DFT results

interstitially incorporated H close to where the HfO$_2$/SiO$_2$ stack meets a strained Si$_{0.75}$Ge$_{0.25}$(001) layer pseudomorphic to Si, 0.6 Å into the amorphous SiO2 from interface 4, the lower (001) face of Si0.75Ge0.25 against SiO2, bonded to 2 Si at charge +1, bonded to 1 Si at charge -1 | hybrid DFT (HSE06) (remark: one site in one model; a metastable level; its depth differs with its charge; this method missed its lab check) | defect transition level (+1/-1) above E$_V$ of Si$_{0.75}$Ge$_{0.25}$: 0.43 eV
O dangling bond (backed by one Si) near the interface of SiO2 on Si0.75Ge0.25(001) strained to Si, 5.4 Å into the amorphous SiO2 from interface 1 | hybrid DFT (HSE06) (remark: one site in one model; one charge is only metastable; has a partly filled orbital; this method missed its lab check) | defect transition level (0/-1) above E$_V$ of Si$_{0.75}$Ge$_{0.25}$: -0.41 eV
Ge vacancy close to the interface of a Si$_{0.75}$Ge$_{0.25}$ epilayer pseudomorphically strained to Si(001), 7.6 Å into the Si0.75Ge0.25 from interface 1, at a site bonded to 2 Ge + 2 Si | TASK (remark: one site in one model; a nearby site is lower; a lower state of another sort isn't counted; the same calculation in HSE06 missed its lab check) | defect transition level (-1/-2) above E$_V$ of Si$_{0.75}$Ge$_{0.25}$: 0.34 eV